r2SCAN+D3(BJ) gives a neutral Te vacancy (V_Te) (site 4 of 4) in InSb4Te7 in P-3m1 (36-atom cell) a D(E) averaged from about 0.4 eV below to about 0.4 eV above E_F of 0.271 states/eV per atom. HSE06 predicts that the (10-10) surface of Hf6GaP2 in P-62m (12.3 Å film) has a D(E) averaged from about 0.2 eV below to about 0.2 eV above E_F of 0.526 states/eV per atom. HSE06 predicts that the scheelite-type BiLiF4(001) surface (5.6 Å film) has a surface energy γ of 0.51 J m⁻². rSCAN gives the Sn2Pb3Se2Te3(11-20) surface in R3m (8.8 Å film) an electron affinity of 3.75 eV. EAM (force field) gives Ni6Pt2CoFe3 in Pm a Hill shear modulus of 56.82 GPa, a VRH Young's modulus of 154.3 GPa, a maximum zone-centre phonon frequency ω_max of the modelled cell of 299.6 cm^-1, a FePtNi2–FeCoNi2 mixing energy (Pm endmembers as reference) of 1.534 meV atom⁻¹, an isotropic Poisson ratio (VRH) of 0.358 and a longitudinal wave speed c_L in a polycrystal of 4.673 km s⁻¹. r2SCAN gives a neutral Si vacancy (V_Si) (site 11 of 14) in ordered Sn0.0625Ge0.0625Si0.875 in P1 (48-atom cell) a calculated occupied-unoccupied gap of 0.000 eV. HSE06 gives the ordered Hg0.5Zn0.5S0.5Se0.5(010) surface in Pm (14.1 Å film) a mean NN distance of 2.412 Å, a geometric slab thickness excluding atomic radii of 12.49 Å and a closest atom–atom distance of 2.272 Å. rVV10 gives a neutral Te antisite on the S site (Te_S) (site 2 of 2) in Hf3S2Se3Te in Cm (27-atom cell, from the pure elements) a formation energy of 1.49 eV. OFR2 predicts that the (11-20) surface of In2AlN3 in P-3m1 (9.4 Å film) (remark: doubtful: it includes the strain energy of another functional's geometry) has a surface energy γ of 1.71 J m⁻². rVV10 predicts that a sheet of ReTe2 in P-1 (1 layer) has an electron affinity of 3.84 eV. SevenNet-0+D3(BJ) (machine-learned potential) gives Ba4Zn3F14 in P-62m a volume per atom of 15.9 A^3/atom. HSE06 gives a neutral Ta vacancy in Ta2WV3C6 in C2/m (24-atom cell, from the pure elements) (remark: doubtful: it includes the strain energy of another functional's geometry) a formation energy of 4.34 eV.